Calculated properties

When CaRhGa₃ (I4mm, No. 107) is calculated with PBEsol, the compression modulus is 78 GPa.